DFT results

Cu4Ce3Ge4 in Immm
functional: r2SCAN meta-GGA
remark: the magnetic order is undecided
net moment: 0.00 μB per atom

Rb3FeS3 in Cmce
functional: r2SCAN meta-GGA
net moment: 0.00 μB per atom

TiNF in Pmmn
functional: optB86b-vdW
net moment: 0.00 μB per atom

Ta3Pt in Pm-3n
functional: r2SCAN meta-GGA
net moment: 0.00 μB per atom

WHfSi in P-62m
functional: r2SCAN meta-GGA
net moment: 0.00 μB per atom

SrSb2 in C2/m
functional: r2SCAN+rVV10
net moment: 0.00 μB per atom

GaSmTe2 in P21/m
functional: r2SCAN+rVV10
remark: 4f moments left out
net moment: 0.00 μB per atom

shcherbinaite (V2O5)
functional: r2SCAN meta-GGA
net moment: 0.00 μB per atom

AlNb3C in Cmcm
functional: DFT (PBEsol)
net moment: 0.00 μB per atom

VPt4Cu4La16Ba7O40 in C2
functional: r2SCAN+U
remark: the magnetic order is undecided
net moment: 0.01 μB per atom

Ti4NbNi4P4 in I4/m
functional: r2SCAN meta-GGA
net moment: 0.00 μB per atom

Bi2O2(SO3) in P1
functional: HSE06 hybrid DFT
net moment: 0.00 μB per atom